Computed values

When a (010)-oriented surface of Zr₃Fe₂Si₄ (No. 12) (slab thickness = 3.9 Å) is calculated with DFT (r2SCAN), the mean nearest-neighbour (NN) spacing is 2.299 angstrom, the film thickness t from the outermost nuclear positions is 2.483 angstrom and the minimum interatomic distance is 2.177 angstrom.